| formula | space group | functional | result |
|---|---|---|---|
| SnGeO4 | Cmmm | DFT-r2SCAN | per cent change in a-axis length for a unit-cell volume change of 1 per cent 0.38; relative change in lattice constant b (%) for a volume expansion of 1% 0.42; percentage change in lattice constant c for a volume change of 1% 0.20 |
| delafossite CuRhO₂ | R3̄m | DFT-r2SCAN | per cent change in a-axis length for a unit-cell volume change of 1 per cent 0.47; percentage change in lattice constant c for a volume change of 1% 0.06 |
| Co1 Ge1 Mn1 | P3m1 | DFT-r2SCAN | per cent change in a-axis length for a unit-cell volume change of 1 per cent 0.21; percentage change in lattice constant c for a volume change of 1% 0.57 |